formula	symmetry	method	result
Y2MoO7	P21	r2SCAN+rVV10	computed band gap 2.25 eV
MoNb7Ti2Te16	P-6m2	r2SCAN meta-GGA	formation energy -0.58 eV per atom
Ti3H2Se3	P-62m	r2SCAN meta-GGA	bulk modulus 113 GPa
Mo2WN6	P1	r2SCAN meta-GGA	volume 14.4 Å³ per atom